Simulation summary

the first transition state in the aqueous cleavage of the Ga-O bond of Ga(OH)2(H2O)-OSn(OH)3 (a cluster model of an oxide of In, Ga, Zn or Sn, such as IGZO or ITO) by HF, 3 further explicit waters, etchant at 1 mol/L, a path on which the metal first binds the new group; at this point: Ga-F forms and 3 H transfers by ωB97M-V/SMD//B3LYP-D4 -> WBI(Ga–O_leaving) 0.46, IAO charge on the central Ga atom 1.35 e, IAO charge q(O) of the leaving atom -0.83 e, Wiberg bond index (WBI) for the incipient Ga–F bond 0.18
INT2 for Ga–O bond cleavage in GaCl2(H2O)-OGa(OH)2(H2O) (Ga2O3 cluster model) by aqueous HF2⁻, 3 further explicit waters, etchant at 1 mol/L, a path on which the metal first binds the new group; at this point: with the bond whole and a new group other than water on the metal by ωB97M-V/SMD//B3LYP-D4 -> WBI(Ga–O_leaving) 0.37, IAO charge on the central Ga atom 1.07 e, IAO charge q(O) of the leaving atom -0.82 e